| Formula | Case | Functional | Remark | log10 of the net turnover frequency in s⁻¹ at 150 °C, neglecting competing reactions | log10 of the net turnover frequency in s⁻¹ at 250 °C, neglecting competing reactions | log10 of the net turnover frequency in s⁻¹ at 350 °C, neglecting competing reactions |
|---|---|---|---|---|---|---|
| OH-terminated amorphous SiO2 (4.1 OH nm⁻²) | reaction [C2H3O2]* + Mo(CO)6 → [C2H3O2]Mo(CO)5* + CO at a full inhibitor layer of acetic acid (bound by AcOH + OH* → C2H3O2* + H2O; 3.4 per nm²), supercell area 1.45 nm², p_gas = 10 Pa | transition-state theory on ωB97M-V//r²SCAN+rVV10 | not checked against measurements; from a constrained structure, not a true saddle; one patch of a glass that a learned potential made; the slab has a lower form; with estimated vibrations | -9.0 | -7.3 | -6.1 |